{"formula": "calcium yttrium indium nitride CaY2InN", "sg": "P4/mmm", "xc": "rSCAN", "E_form [eV/atom]": -1.14}